First-principles data

crystal & symmetry & system & measured & functional & remark & electron affinity [eV] \\
\hline
hexagonal C₃In₃Sc & P6̄m2 & (112̄0)-oriented surface, d_slab = 5.7 Å & - & DFT-r2SCAN & - & 4.43 \\
monoclinic MoS₃Se₃W₂ & Cm & 2D form, 2L & - & HSE06@PBE & doubtful & 3.69 \\
wurtzite SZn & - & (101̄0)-oriented surface, d_slab = 13.3 Å & SZn (zincblende, F-43m): electron affinity = 3.9 eV & DFT (LDA) & - & 4.29 \\
monoclinic Al₄GeO₈ & C2/m & (0 0 1)-oriented surface, d_slab = 22.8 Å & - & DFT-PBE & - & 4.63 \\
rhombohedral Ga₂Te₃ & R3̄m & (112̄0)-oriented surface, d_slab = 8.1 Å & - & DFT-PBEsol & - & 4.50 \\
wurtzite SeZn & P6₃mc & (112̄0)-oriented surface, d_slab = 7.9 Å & SeZn (cubic, F-43m): electron affinity = 4.09 eV & DFT-PBEsol & - & 3.70 \\
orthorhombic BaCl2 & Pnma & (001) surface, 18.7 Å film & - & DFT-r2SCAN & - & 1.20 \\
orthorhombic ordered Sn₀.₅Ge₀.₅O₂ & Cmmm & (0 1 0)-oriented surface, d_slab = 9.8 Å & - & DFT-r2SCAN & - & 6.09 \\
alpha-GeTe & R3m & (112̄0)-oriented surface, d_slab = 6.2 Å & GeTe (R3m): electron affinity = 4.2 eV (2e+20 carriers per cm³, from Al-Al2O3-GeTe junction, tunnelling) & HSE06@PBE & - & 4.11 \\
monoclinic ordered AlP₀.₅Sb₀.₅ & Cm & (0 1 0)-oriented surface, d_slab = 6.2 Å & - & DFT-PBE & - & 5.03 \\
InGaS2 & R3m & sheet, 2 layers & - & DFT-PBEsol & doubtful & 4.33 \\
GaS₂Sb₃Se₂Te₂ & - & 2D form & - & DFT-PBEsol & doubtful & 4.70 \\
rhombohedral S₂W & - & 2D form, 2L & - & optB88-vdW & doubtful & 4.11 \\
AgInTe2 & I-42d & (110) surface, 4.5 Å film & - & DFT-r2SCAN & - & 3.68 \\
rhombohedral AsP & R3m & (112̄0)-oriented surface, d_slab = 5.4 Å & - & DFT-PBEsol & - & 4.73 \\
orthorhombic O₄TiV & Pmn2₁ & (1 0 0)-oriented surface, d_slab = 4.4 Å & - & DFT-r2SCAN & - & 5.43 \\
orthorhombic ZnSiN2 & Pna21 & (010) surface, 9.5 Å film & - & RPBE & - & 3.48 \\
trigonal AsGa₃PSb & P3m1 & (112̄0)-oriented surface, d_slab = 6.1 Å & - & DFT-PBEsol & - & 4.85 \\
B3 AlAs & - & (1 1 0)-oriented surface, d_slab = 18.2 Å & AlAs (zincblende, F-43m): electron affinity = 3.5 eV (298 K) & HSE06@PBE & - & 4.11 \\
zinc-blende GaN & F-43m & (110) surface, 9.5 Å film & GaN (wurtzite, P63mc): electron affinity = 4.1 eV (298 K) & PBE0@PBE & - & 3.56 \\
diamond (C) & - & (1 1 0)-oriented surface, 3.8-Å-thick slab passivated with hydrogen & - & DFT-PBEsol & - & 1.11 \\
Janus PtSSe & P3m1 & sheet, 2 layers & - & DFT (LDA) & doubtful & 4.59 \\
cubic AgBa₂Sb & Fm3̄m & (1 1 0)-oriented surface, d_slab = 11.6 Å & - & DFT-PBEsol & - & 2.69 \\
rhombohedral CdCl₂ & R3̄m & 2D form, 3L & - & DFT (LDA) & - & 4.36 \\